Computed values

Al3 Co4 Ti1 (R-3m) by r²SCAN → density ρ 6.39 g/cm^3, energy relative to competing phases 20 meV/atom, cohesive energy (E_coh) 4.85 eV atom⁻¹, D(E_F) 0.31 per eV per atom
MgSn2O5 (Cmcm) by r²SCAN → largest principal value of the r2SCAN BTE lattice thermal conductivity tensor at 300 K 11.69 W/m-K
MgCd2Te3 (Cc), temperature: 300, mass of: Mg, mass: 112.4 by Boltzmann equation in r2SCAN, with Mg's mass set to 112.4 → average lattice thermal conductivity at 300 K (BTE, r2SCAN) with the atomic mass of one element changed 5.13 W/m-K, phonon thermal conductivity κ_ph in the highest-κ direction at 300 K, from the Boltzmann equation with r2SCAN and a modified mass for one element 5.36 W/m-K, lattice thermal conductivity along the least conductive direction at 300 K (BTE, r2SCAN, one element's atomic mass modified) 4.88 W/m-K, ratio of maximum to minimum directional lattice thermal conductivity at 300 K from the Boltzmann transport equation with r2SCAN and an altered atomic mass for one element 1.10, orientationally averaged lattice thermal conductivity κ_l at 300 K with monoisotopic elements and mass substitution on one species (Peierls–Boltzmann equation, r2SCAN) 5.20 W/m-K, r²SCAN BTE mode-averaged phonon linewidth normalized by frequency at 300 K with mass substitution on one element 2.00 %
Au1 O6 Sm3 (P-1) by HSE (remark: 4f levels left out) → calculated energy gap 3.6 eV
Ge1 Na2 P2 (Ibam) by r2SCAN+rVV10 → E_form -0.4 eV atom⁻¹
Ba2 Cu2 O3 (C2/m), (201) face by r²SCAN → surface energy 0.6 J m⁻²
mcbirneyite (Cu3V2O8), gap: own, wavelength: 193, period: 100, width: 30, height: 150 by Meep, on r2SCAN+U → 193 nm extinction ratio as a wire-grid polarizer 30.4 dB, wire grid polarizer transmission (193 nm) 28 %
Ge1 Ti2 (P6_3/mmc) by r²SCAN → mean atomic volume 16 A^3/atom
AgCrF6 (P-1), temperature: 300 by Boltzmann equation in the hybrid HSE06 → mean ratio of phonon linewidth to phonon frequency at 300 K from the Boltzmann equation with HSE06 force constants 5.58 %, proportion of lattice thermal conductivity due to interband phonon tunnelling at 300 K (Boltzmann transport, HSE06) 15.38 %
In2 Se1 Te2 (Cc) by the Wannier-Mott model (on r2SCAN's masses and permittivity) (remark: by the Wannier-Mott model) → calculated binding energy of the exciton associated with the optical gap 0.02 eV
Mo1 Nb8 Ti2 (C2/m) by r2SCAN, from the optical spectrum → free-carrier plasma frequency ω_p 4.62 eV
Ga8Te (I4/mmm) by r²SCAN → calculated energy gap 0.0 eV
C2 S1 Zr3 (P6_3/mmc) by anisotropic Eliashberg theory in r2SCAN → r2SCAN superconducting critical temperature from the anisotropic Eliashberg equations with any spin–orbit coupling (SOC) correction applied 0.0 K
Cu1 In2 Sc1 (I4/mmm) by phonons alone in r2SCAN, at 300 K → r2SCAN electron mean free path at 300 K, including any spin-orbit correction 13.1 nm, ρ_ph(300 K) 14.07 μΩ-cm
Mg2SnSiN4 (I-4) by r²SCAN → net magnetization 0.0 μB per atom
K1 O8 Sc1 W2 (C2/m) by r2SCAN with independent particles and HSE06's gap, at long wavelengths → long-wavelength birefringence in the independent-particle approximation 0.027, static refractive index in the independent-particle approximation 2.12